Simulation summary

SrCu$_{2}$S$_{4}$ (I4$_{1}$/a) | PBEsol | mean atomic volume 20.5 Å^3/atom